First-principles data

According to HSE06 at r2SCAN's lattice, a Te–Si defect pair (Te_As–Si_Al) in AlAs (charge 0, C3v symmetry) has a mean Si–As distance over 3 neighbors of the defect Si atom in a 64-site cell with one k-point of 2.405 Å.
At the B2GP-PLYP-D3(BJ)//ωB97X-D3(BJ) level, gaseous Ni(OH)(dmamp) (name: (1-dimethylamino-2-methyl-2-propoxo)(hydroxo)nickel) (remark: not checked against measurements; spin-contaminated; an electronic state is unsure) shows an electron affinity at the fixed neutral geometry of -0.38 eV, an adiabatic EA of -0.06 eV and a vertical detachment energy of the anion of 0.41 eV.
At the ωB97M-V//r2SCAN+rVV10 level, the reaction O-In(NMe2)2* + H2O → O-In(NMe2)(OH)* + HNMe2 (co-reactant's ligand exchange; following O-H* + In(NMe2)3 → O-In(NMe2)2* + HNMe2; the grafted In is bonded to one O and two OH of the surface) on hydroxylated β-Ga2O3(010), with 5.8 terminal OH and 5.8 bridging OH per nm² (1.37 nm² cell) (remark: not checked against measurements) shows an adsorption energy of the reactant before it reacts (negative values mean binding) of -0.74 eV, an energy of the separated products relative to the separated reactants, at the best site found of -0.65 eV and an E_rxn with the gaseous product still adsorbed, relative to the separated reactants of -1.17 eV.
At the G0W0@ωB97X-D3(BJ)//ωB97X-D3(BJ) level, gaseous Ni(O)H (name: hydridooxonickel) (remark: not checked against measurements; a ground state's spin is unsure) shows an electron binding energy of occupied level 1, numbered downward from the highest with degenerate levels taken together of 11.1 eV, an electron binding energy of occupied level 2, numbered downward from the highest with degenerate levels taken together of 11.1 eV, an electron binding energy of occupied level 3, numbered downward from the highest with degenerate levels taken together of 11.7 eV, an electron binding energy of occupied level 4, numbered downward from the highest with degenerate levels taken together of 11.7 eV, an electron binding energy of occupied level 5, numbered downward from the highest with degenerate levels taken together of 11.8 eV and an electron binding energy of occupied level 6, numbered downward from the highest with degenerate levels taken together of 12.4 eV.